First-principles data

According to vdW-DF, Na3H2F (space group I4/mmm, tetragonal) (remark: without LO-TO splitting) has a top zone-centre optical mode of 904 cm⁻¹.
According to DFT-PBEsol, BaHfP2O8 (space group C2/m) (+1.5% uniaxial strain along [001]) (remark: without LO-TO splitting) has a top zone-centre optical mode of 1169 cm⁻¹.